Simulation summary

Formula & Space group & Method & Result \\
\hline
SmSF & P4/nmm, #129 & r²SCAN & mean on-site force constant Φ$_{ii}$ of Sm 159 N/m; mean on-site force constant Φ$_{ii}$ of S 124 N/m; mean on-site force constant Φ$_{ii}$ of F 86 N/m \\
copper manganese hafnium sulfide CuMnHfS$_{4}$ & Imma, #74 & r²SCAN & mean on-site force constant Φ$_{ii}$ of Cu 71 N/m; mean on-site force constant Φ$_{ii}$ of Mn 113 N/m; mean on-site force constant Φ$_{ii}$ of Hf 158 N/m; mean on-site force constant Φ$_{ii}$ of S 131 N/m \\
lead sesquioxide & R$\bar{3}$, #148 & r2SCAN+rVV10 & mean on-site force constant Φ$_{ii}$ of Pb 220 N/m; mean on-site force constant Φ$_{ii}$ of O 134 N/m \\
TmRuSi & Pnma & r²SCAN & mean on-site force constant Φ$_{ii}$ of Tm 127 N/m; mean on-site force constant Φ$_{ii}$ of Ru 161 N/m; mean on-site force constant Φ$_{ii}$ of Si 156 N/m \\
C2H4N8O2Zn & C2/c & r2SCAN+rVV10 & mean on-site force constant Φ$_{ii}$ of Zn 130 N/m; mean on-site force constant Φ$_{ii}$ of C 860 N/m; mean on-site force constant Φ$_{ii}$ of O 562 N/m; mean on-site force constant Φ$_{ii}$ of N 615 N/m; mean on-site force constant Φ$_{ii}$ of H 253 N/m \\
europium iron hydride Eu$_{2}$FeH$_{6}$ & Fm$\bar{3}$m, #225 & r²SCAN & mean on-site force constant Φ$_{ii}$ of Eu 86 N/m; mean on-site force constant Φ$_{ii}$ of Fe 383 N/m; mean on-site force constant Φ$_{ii}$ of H 75 N/m \\
farringtonite-type MgCo$_{2}$(PO$_{4}$)$_{2}$ & - & r2SCAN+U & mean on-site force constant Φ$_{ii}$ of Mg 144 N/m; mean on-site force constant Φ$_{ii}$ of Co 209 N/m; mean on-site force constant Φ$_{ii}$ of P 1016 N/m; mean on-site force constant Φ$_{ii}$ of O 350 N/m \\
In$_{2}$GeS$_{4}$ & Pnma, #62 & r²SCAN & mean on-site force constant Φ$_{ii}$ of In 130 N/m; mean on-site force constant Φ$_{ii}$ of Ge 87 N/m; mean on-site force constant Φ$_{ii}$ of S 114 N/m \\
A-site-ordered perovskite TmCu3Fe4O12 & Im-3, no. 204 & r2SCAN+U & mean on-site force constant Φ$_{ii}$ of Tm 83 N/m; mean on-site force constant Φ$_{ii}$ of Cu 361 N/m; mean on-site force constant Φ$_{ii}$ of Fe 249 N/m; mean on-site force constant Φ$_{ii}$ of O 208 N/m \\
Cu$_{2}$As$_{2}$Se$_{5}$ & C2/m, #12 & r2SCAN+rVV10 & mean on-site force constant Φ$_{ii}$ of Cu 84 N/m; mean on-site force constant Φ$_{ii}$ of As 142 N/m; mean on-site force constant Φ$_{ii}$ of Se 104 N/m \\
LaBS$_{3}$ & Pna2$_{1}$, #33 & r²SCAN & mean on-site force constant Φ$_{ii}$ of La 106 N/m; mean on-site force constant Φ$_{ii}$ of B 293 N/m; mean on-site force constant Φ$_{ii}$ of S 160 N/m \\
Rb$_{8}$I$_{4}$Br$_{3}$Cl & R$\bar{3}$m, #166 & r2SCAN+rVV10 & mean on-site force constant Φ$_{ii}$ of Rb 28 N/m; mean on-site force constant Φ$_{ii}$ of I 29 N/m; mean on-site force constant Φ$_{ii}$ of Br 28 N/m; mean on-site force constant Φ$_{ii}$ of Cl 22 N/m \\
barium gadolinium rhenium oxide Ba$_{3}$GdRe$_{2}$O$_{9}$ & P6$_{3}$/mmc, #194 & r²SCAN & mean on-site force constant Φ$_{ii}$ of Ba 72 N/m; mean on-site force constant Φ$_{ii}$ of Gd 229 N/m; mean on-site force constant Φ$_{ii}$ of Re 606 N/m; mean on-site force constant Φ$_{ii}$ of O 150 N/m \\
sodium rhenium oxide Na$_{2}$ReO$_{3}$ & P6$_{3}$/mcm, #193 & r²SCAN & mean on-site force constant Φ$_{ii}$ of Na 55 N/m; mean on-site force constant Φ$_{ii}$ of Re 857 N/m; mean on-site force constant Φ$_{ii}$ of O 235 N/m \\
KHg(CN)$_{2}$Cl·H$_{2}$O & Pnma, #62 & r2SCAN+rVV10 & mean on-site force constant Φ$_{ii}$ of Cl 37 N/m \\
Ag2HgSiSeS3 & Cm & r²SCAN & mean on-site force constant Φ$_{ii}$ of Ag 47 N/m; mean on-site force constant Φ$_{ii}$ of Hg 59 N/m; mean on-site force constant Φ$_{ii}$ of Si 260 N/m; mean on-site force constant Φ$_{ii}$ of Se 128 N/m; mean on-site force constant Φ$_{ii}$ of S 143 N/m \\